Computed values

Within DFT (LDA), Co incorporated on the As sublattice (Co_{As}) (5-fold site) in Y2Ni4GeAs3 [P-4m2] (16.7% Co) is found to have a density of states N(E) averaged over approximately EF ± 0.4 eV of 0.693 states/eV per atom, a spin polarization near EF of -17.67 %, a total magnetization of the cell of 2.276 μ_B and a maximum local spin moment of 1.426 μ_B. Hf5ZrN6 [Cm] was studied in DFT (r2SCAN), where its density of states N(E) averaged over approximately EF ± 0.4 eV equals 0.232 states/eV per atom. Within DFT (r2SCAN), Pb incorporated on the In sublattice (Pb_{In}) in InGa2 [Fd-3m] (1 in 8) (remark: doubtful) is found to have a density of states N(E) averaged over approximately EF ± 0.4 eV of 0.458 states/eV per atom. Within r2SCAN+SOC, Sc3IrGa5 [P31m] is found to have a density of states N(E) averaged over approximately EF ± 0.4 eV of 0.324 states/eV per atom. ordered HfSSe0.25Te0.75 [P1] was studied in r2SCAN+D3(BJ) (remark: doubtful: the average over energy may be far from the value at the Fermi level itself, and can even change the other way), where its density of states N(E) averaged over approximately EF ± 0.4 eV equals 0.157 states/eV per atom. Within BEEF-vdW, Lu incorporated on the Sc sublattice (Lu_{Sc}) in Sc2SnAs [R-3m] (1 in 14) is found to have a density of states N(E) averaged over approximately EF ± 0.4 eV of 0.391 states/eV per atom. C incorporated on the N sublattice (C_{N}) (site 2 of 5) in Ga2Al4N5As [Cm] (1 in 10) was studied in DFT (PBEsol), where its density of states N(E) averaged over approximately EF ± 0.4 eV equals 0.025 states/eV per atom. P incorporated on the As sublattice (P_{As}) in CuGeAsS [R3m] (25% P) was studied in DFT (LDA), where its density of states N(E) averaged over approximately EF ± 0.4 eV equals 0.128 states/eV per atom.